1. zinc blende ScN (F4̄3m, cubic), (110)-oriented surface, 5.1 Å thin film: r²SCAN+rVV10 electron affinity 2.2 eV